## amorphous SiO2, one CO2 molecule, at one cell's lowest site, centred 2.98 Å from the nearest atom of the undisturbed glass, closest contact O to O 2.85 Å, at rest
r2SCAN+rVV10 results
remark: a learned potential made the glass
7th highest harmonic vibrational wavenumber of the guest in the rigid glass: 100 cm^-1
8th highest harmonic vibrational wavenumber of the guest in the rigid glass: 80 cm^-1
9th highest harmonic vibrational wavenumber of the guest in the rigid glass: 40 cm^-1

## OSG (SiCOH) with one methyl group per three Si atoms (modeled as Si30C10O55H30), one CO molecule, at one cell's lowest site, centred 2.81 Å from the nearest atom of the undisturbed glass, closest contact C to H 2.87 Å, at rest
r2SCAN+rVV10 results
remark: the glass is a bond-switching model
highest harmonic frequency of the guest (host atoms fixed): 2180 cm^-1
guest harm. vib. freq. (2nd highest, glass fixed): 110 cm^-1
3rd highest harmonic frequency of the guest (host atoms fixed): 90 cm^-1
4th highest harmonic vibrational wavenumber of the guest in the rigid glass: 70 cm^-1
5th highest harmonic vibrational wavenumber of the guest in the rigid glass: 50 cm^-1
6th highest harmonic vibrational wavenumber of the guest in the rigid glass: 40 cm^-1

## Si40C44H60 model of a-SiC:H at 42 at% H, one CH4 molecule, at one cell's lowest site, centred 2.35 Å from the nearest atom of the undisturbed glass, closest contact H to H 1.90 Å, at rest
r2SCAN+rVV10 results
remark: the glass is a bond-switching model
highest harmonic frequency of the guest (host atoms fixed): 3160 cm^-1
guest harm. vib. freq. (2nd highest, glass fixed): 3140 cm^-1
3rd highest harmonic frequency of the guest (host atoms fixed): 3120 cm^-1
4th highest harmonic vibrational wavenumber of the guest in the rigid glass: 3000 cm^-1
5th highest harmonic vibrational wavenumber of the guest in the rigid glass: 1540 cm^-1
6th highest harmonic vibrational wavenumber of the guest in the rigid glass: 1530 cm^-1

## porous organosilicate glass (SiCOH) with a CH3:Si ratio of 2:3 (Si27C18O45H54 model), one CO molecule, at one cell's bottleneck, centred 3.24 Å from the nearest atom of the undisturbed glass, closest contact C to H 2.95 Å, at the transition state
r2SCAN+rVV10 results
remark: the glass is a bond-switching model; what the saddle joins is unconfirmed; a lower path may be missing; the top is approximate, as no saddle converged
highest harmonic frequency of the guest (host atoms fixed): 2190 cm^-1
guest harm. vib. freq. (2nd highest, glass fixed): 50 cm^-1
3rd highest harmonic frequency of the guest (host atoms fixed): 40 cm^-1
4th highest harmonic vibrational wavenumber of the guest in the rigid glass: 40 cm^-1

## phosphorus-doped oxide (PSG) with 1 P per 8 Si (Si32P4O74 cell), one CH4 molecule, at one cell's lowest site, centred 3.19 Å from the nearest atom of the undisturbed glass, closest contact H to O 2.63 Å, at rest
r2SCAN+rVV10 results
remark: the glass is a bond-switching model
13th highest harmonic vibrational wavenumber of the guest in the rigid glass: 80 cm^-1

## Si4O5N2 (amorphous), one Ar atom, at one cell's bottleneck, in a ring of 6 Si, 3 N and 3 O atoms, centred 2.01 Å from the nearest atom of the undisturbed glass, closest contact Ar to O 2.62 Å, at the transition state
r2SCAN+rVV10 results
remark: a learned potential made the glass
highest harmonic frequency of the guest (host atoms fixed): 260 cm^-1
guest harm. vib. freq. (2nd highest, glass fixed): 230 cm^-1

## B- and P-doped silica glass with B:P:Si = 3:2:14 (simulated as Si28B6P4O75), one HF molecule, at one cell's bottleneck, in a ring of 9 Si, 2 B, 2 P and 13 O atoms, centred 2.33 Å from the nearest atom of the undisturbed glass, closest contact H to O 1.65 Å, at the transition state
r2SCAN+rVV10 results
remark: the glass is a bond-switching model; for the intact gas, which may also react with the glass
highest harmonic frequency of the guest (host atoms fixed): 3380 cm^-1
guest harm. vib. freq. (2nd highest, glass fixed): 850 cm^-1
3rd highest harmonic frequency of the guest (host atoms fixed): 730 cm^-1
4th highest harmonic vibrational wavenumber of the guest in the rigid glass: 250 cm^-1
5th highest harmonic vibrational wavenumber of the guest in the rigid glass: 190 cm^-1

## HfSiO4 (amorphous), one H2 molecule, at one cell's lowest site, centred 3.12 Å from the nearest atom of the undisturbed glass, closest contact H to O 2.76 Å, at rest
r2SCAN+rVV10 results
remark: a learned potential made the glass
highest harmonic frequency of the guest (host atoms fixed): 4320 cm^-1
guest harm. vib. freq. (2nd highest, glass fixed): 340 cm^-1
3rd highest harmonic frequency of the guest (host atoms fixed): 220 cm^-1
4th highest harmonic vibrational wavenumber of the guest in the rigid glass: 140 cm^-1

## hydrogenated amorphous silicon carbonitride (a-SiCN:H, 39 at.% H, Si36N22C28H54 cell), one CH4 molecule, at one cell's lowest site, centred 2.17 Å from the nearest atom of the undisturbed glass, closest contact H to H 2.11 Å, at rest
r2SCAN+rVV10 results
remark: the glass is a bond-switching model
7th highest harmonic vibrational wavenumber of the guest in the rigid glass: 1320 cm^-1
8th highest harmonic vibrational wavenumber of the guest in the rigid glass: 1310 cm^-1
9th highest harmonic vibrational wavenumber of the guest in the rigid glass: 1310 cm^-1
10th highest harmonic vibrational wavenumber of the guest in the rigid glass: 300 cm^-1
11th highest harmonic vibrational wavenumber of the guest in the rigid glass: 220 cm^-1
12th highest harmonic vibrational wavenumber of the guest in the rigid glass: 190 cm^-1

## a-SiOCN (11 at.% H, Si40O40N18C10H14 supercell), one N2 molecule, at one cell's bottleneck, in a ring of 7 Si, 2 N and 5 O atoms, centred 1.76 Å from the nearest atom of the undisturbed glass, closest contact N to O 2.38 Å, at the transition state
r2SCAN+rVV10 results
remark: the glass is a bond-switching model; for the intact gas, which may also react with the glass
highest harmonic frequency of the guest (host atoms fixed): 2470 cm^-1
guest harm. vib. freq. (2nd highest, glass fixed): 360 cm^-1
3rd highest harmonic frequency of the guest (host atoms fixed): 330 cm^-1
4th highest harmonic vibrational wavenumber of the guest in the rigid glass: 210 cm^-1
5th highest harmonic vibrational wavenumber of the guest in the rigid glass: 200 cm^-1

## hydrogenated amorphous silicon, with 10% H (modelled as H12Si108), one triplet O2 molecule, at one cell's lowest site, centred 2.67 Å from the nearest atom of the undisturbed glass, closest contact O to H 2.56 Å, at rest
r2SCAN+rVV10 results
remark: a learned potential made the glass; the search can miss sites where the gas takes an electron or reacts; for the intact gas, which may also react with the glass
highest harmonic frequency of the guest (host atoms fixed): 1510 cm^-1
guest harm. vib. freq. (2nd highest, glass fixed): 100 cm^-1
3rd highest harmonic frequency of the guest (host atoms fixed): 80 cm^-1
4th highest harmonic vibrational wavenumber of the guest in the rigid glass: 70 cm^-1
5th highest harmonic vibrational wavenumber of the guest in the rigid glass: 60 cm^-1
6th highest harmonic vibrational wavenumber of the guest in the rigid glass: 40 cm^-1

## hydrogenated amorphous silicon carbonitride (a-SiCN:H, 21 at.% H, Si46N32C26H28 cell), one H2O molecule, at one cell's lowest site, centred 2.02 Å from the nearest atom of the undisturbed glass, closest contact H to H 1.67 Å, at rest
r2SCAN+rVV10 results
remark: the glass is a bond-switching model; bonds of the glass change; for the intact gas, which may also react with the glass
7th highest harmonic vibrational wavenumber of the guest in the rigid glass: 480 cm^-1
8th highest harmonic vibrational wavenumber of the guest in the rigid glass: 240 cm^-1
9th highest harmonic vibrational wavenumber of the guest in the rigid glass: 200 cm^-1

## fluorosilicate glass (SiOF) with 7% F (modelled as Si36F8O68), one NH3 molecule, at one cell's bottleneck, in a ring of 10 Si and 10 O atoms, centred 1.72 Å from the nearest atom of the undisturbed glass, closest contact N to Si 2.00 Å, at the transition state
r2SCAN+rVV10 results
remark: the glass is a bond-switching model
7th highest harmonic vibrational wavenumber of the guest in the rigid glass: 840 cm^-1
8th highest harmonic vibrational wavenumber of the guest in the rigid glass: 720 cm^-1
9th highest harmonic vibrational wavenumber of the guest in the rigid glass: 400 cm^-1
10th highest harmonic vibrational wavenumber of the guest in the rigid glass: 330 cm^-1
11th highest harmonic vibrational wavenumber of the guest in the rigid glass: 160 cm^-1

## Ta2O5 (amorphous), one N2 molecule, at one cell's lowest site, centred 2.46 Å from the nearest atom of the undisturbed glass, closest contact N to O 2.53 Å, at rest
r2SCAN+rVV10 results
remark: a learned potential made the glass
highest harmonic frequency of the guest (host atoms fixed): 2480 cm^-1
guest harm. vib. freq. (2nd highest, glass fixed): 260 cm^-1
3rd highest harmonic frequency of the guest (host atoms fixed): 210 cm^-1
4th highest harmonic vibrational wavenumber of the guest in the rigid glass: 170 cm^-1
5th highest harmonic vibrational wavenumber of the guest in the rigid glass: 130 cm^-1
6th highest harmonic vibrational wavenumber of the guest in the rigid glass: 110 cm^-1

## InGaZnO4 (amorphous), one He atom, at one cell's bottleneck, in a ring of 2 Ga, 2 Zn and 4 O atoms, centred 1.26 Å from the nearest atom of the undisturbed glass, closest contact He to O 2.07 Å, at the transition state
r2SCAN+rVV10 results
remark: a learned potential made the glass; bonds of the glass change; the energy may include a settling of the glass
highest harmonic frequency of the guest (host atoms fixed): 760 cm^-1
guest harm. vib. freq. (2nd highest, glass fixed): 460 cm^-1

## sp²-hybridized amorphous BN, one Ar atom, at one cell's bottleneck, in a ring of 8 B and 8 N atoms, centred 2.03 Å from the nearest atom of the undisturbed glass, closest contact Ar to B 2.45 Å, at the transition state
r2SCAN+rVV10 results
remark: the glass is a bond-switching model
highest harmonic frequency of the guest (host atoms fixed): 330 cm^-1
guest harm. vib. freq. (2nd highest, glass fixed): 130 cm^-1

## GeS2 (amorphous), one Ar atom, at one cell's lowest site, centred 3.77 Å from the nearest atom of the undisturbed glass, closest contact Ar to S 3.76 Å, at rest
r2SCAN+rVV10 results
remark: a learned potential made the glass
highest harmonic frequency of the guest (host atoms fixed): 40 cm^-1
guest harm. vib. freq. (2nd highest, glass fixed): 40 cm^-1
3rd highest harmonic frequency of the guest (host atoms fixed): 30 cm^-1

## Al2SiO5 (amorphous), one H2O molecule, at one cell's bottleneck, in a ring of 4 Al, 2 Si and 6 O atoms, centred 1.58 Å from the nearest atom of the undisturbed glass, closest contact H to O 1.35 Å, at the transition state
r2SCAN+rVV10 results
remark: a learned potential made the glass; for the intact gas, which may also react with the glass; a lower path may be missing
7th highest harmonic vibrational wavenumber of the guest in the rigid glass: 470 cm^-1
8th highest harmonic vibrational wavenumber of the guest in the rigid glass: 390 cm^-1

## SiCO glass without hydrogen (carbon content 9 at.%, represented by Si42C10O64), one CH4 molecule, at one cell's lowest site, centred 3.44 Å from the nearest atom of the undisturbed glass, closest contact H to O 2.61 Å, at rest
r2SCAN+rVV10 results
remark: the glass is a bond-switching model
7th highest harmonic vibrational wavenumber of the guest in the rigid glass: 1310 cm^-1
8th highest harmonic vibrational wavenumber of the guest in the rigid glass: 1310 cm^-1
9th highest harmonic vibrational wavenumber of the guest in the rigid glass: 1300 cm^-1
10th highest harmonic vibrational wavenumber of the guest in the rigid glass: 140 cm^-1
11th highest harmonic vibrational wavenumber of the guest in the rigid glass: 100 cm^-1

## hydrogenated amorphous carbon (a-C:H) with 36% H (modelled as C96H54), one Ne atom, at one cell's bottleneck, centred 1.65 Å from the nearest atom of the undisturbed glass, closest contact Ne to H 1.85 Å, at the transition state
r2SCAN+rVV10 results
remark: the glass is a bond-switching model
highest harmonic frequency of the guest (host atoms fixed): 300 cm^-1
guest harm. vib. freq. (2nd highest, glass fixed): 250 cm^-1

## amorphous SiO2 with one OH group to six Si (modelled as Si36O75H6), one CO molecule, at one cell's lowest site, centred 3 Å from the nearest atom of the undisturbed glass, closest contact O to O 3.06 Å, at rest
r2SCAN+rVV10 results
remark: the glass is a bond-switching model
highest harmonic frequency of the guest (host atoms fixed): 2170 cm^-1
guest harm. vib. freq. (2nd highest, glass fixed): 150 cm^-1
3rd highest harmonic frequency of the guest (host atoms fixed): 110 cm^-1
4th highest harmonic vibrational wavenumber of the guest in the rigid glass: 90 cm^-1
5th highest harmonic vibrational wavenumber of the guest in the rigid glass: 70 cm^-1
6th highest harmonic vibrational wavenumber of the guest in the rigid glass: 60 cm^-1

## carbon-bridged OSG (SiCOH) with bridging CH2:O = 1:3 (model Si32C16O48H32), one triplet O2 molecule, at one cell's bottleneck, in a ring of 8 Si, 2 C and 6 O atoms, centred 2.11 Å from the nearest atom of the undisturbed glass, closest contact O to H 2.23 Å, at the transition state
r2SCAN+rVV10 results
remark: the glass is a bond-switching model; the search can miss sites where the gas takes an electron or reacts
highest harmonic frequency of the guest (host atoms fixed): 1630 cm^-1
guest harm. vib. freq. (2nd highest, glass fixed): 270 cm^-1
3rd highest harmonic frequency of the guest (host atoms fixed): 240 cm^-1
4th highest harmonic vibrational wavenumber of the guest in the rigid glass: 200 cm^-1
5th highest harmonic vibrational wavenumber of the guest in the rigid glass: 170 cm^-1